Computed values

Task: estimate the rev-vdW-DF2//r2SCAN+rVV10 result for the reaction N2H4 → NHNH2* + H* (dissociative adsorption) on clean α-quartz SiO2(0001) terminated with Si–O–Si bridges (1.44 nm² cell) (remark: r2SCAN+rVV10 missed its lab check on barriers; another bond may react more easily; may be largely strain; the saddle covers only part of the step; the saddle may be that of another motion).
Answer: E_a (from the adsorbed state) 2.43 eV and E_TS relative to the separated reactants 2.06 eV

Task: estimate the RPBE//r2SCAN+rVV10 result for the etch step *Ru + *F → RuF(g) (the Ru is an adatom, and takes F from the terrace) on (110) surface of RuAl with 1.0 terrace F per nm² (1.00 nm² cell) (remark: not checked against measurements; its electronic state is in doubt; r2SCAN+rVV10's magnetism here may be an artefact).
Answer: barrier height 0.09 eV and reverse reaction barrier with the products still adsorbed 0.63 eV

Q: What does HSE06-D3(BJ)//r2SCAN+rVV10 give for the reaction SiH3* → SiH2* + H* (further dissociation; following SiH3(NiPr2) → SiH3* + NiPr2*; the grafted Si is bonded to one Ge of the surface) on bare Ge(100), with buckled dimers (p(2×2)) (1.28 nm² cell) (remark: not checked against measurements; a lower path may exist; a spin crossing wasn't calculated; a structure isn't fully relaxed)?
A: The forward activation energy is 1.49 eV.

Q: What does RPBE//r2SCAN+rVV10 give for the reaction SiH2Cl2(g) + H* → SiH2Cl* + HCl(g) (exchange with a surface group; the molecule's Si atom gives one of its own H atoms to the leaving group, and takes the surface's) at a surface Sn atom next to Ge on hydrogen-passivated germanium (001) surface with 2×1 periodicity (2.56 nm² cell) (remark: not checked against measurements)?
A: The activation barrier from the adsorbed state is 1.61 eV, the transition state energy with respect to the isolated reactants is 1.86 eV, the reverse barrier height with respect to an intermediate is 1.44 eV and the overall activation energy, largest rise from any state to a later one, with desorption included is 1.86 eV.

Q: What does RPBE//r2SCAN+rVV10 give for the reaction O-H* + O-Ti(OiPr)3* → (O)2Ti(OiPr)2* + iPrOH (later ligand exchange; following O-H* + Ti(OiPr)4 → O-Ti(OiPr)3* + iPrOH; the grafted Ti is bonded to two O and one OH of the surface) on hydroxylated monoclinic HfO2(001), with 7.6 bridging OH per nm² (1.06 nm² cell) (remark: r2SCAN+rVV10 missed its lab check on barriers)?
A: The activation energy E_a is 0.93 eV and the ΔE‡_rev, largest minimum-to-saddle increase is 0.48 eV.

Task: estimate the rev-vdW-DF2//r2SCAN+rVV10 result for the reaction Ga (adatom) + Si (top layer) → Ga (top layer) + Si (adatom) (an adatom's exchange into the top layer) on clean Si0.75Ge0.25(001)-(2×1) with a_in-plane = a_Si (ε = −1.0%) (2.36 nm² cell) (remark: not checked against measurements; a bare dimer is flat rather than buckled in some state; its electronic state is in doubt; one random arrangement of the alloy).
Answer: forward activation energy 1.39 eV and reverse barrier 0.75 eV

Q: What does rev-vdW-DF2//r2SCAN+rVV10 give for the reaction C2H4(g) → C2H4* (addition to dangling bonds; one C atom bonds to each site) at two top atoms that face each other across a trough (bare Si and bare Si) on hydrogen-passivated silicon (110) surface outside the reaction site (1.25 nm² cell) (remark: r2SCAN+rVV10 missed its lab check on barriers; the saddle may be that of another motion)?
A: The activation barrier from the adsorbed state is 0.35 eV, the transition state energy with respect to the isolated reactants is -0.18 eV and the reverse barrier is 2.71 eV.

Task: estimate the r2SCAN+rVV10 result for the reaction TaCl5 → TaCl4* + Cl* (dissociative adsorption) on clean Ta(110) (1.23 nm² cell) (remark: this method missed its lab check on barriers; no saddle was found; the barrier from the intact adsorbed state is unknown).
Answer: activation barrier relative to the start of the reaction pathway 0.00 eV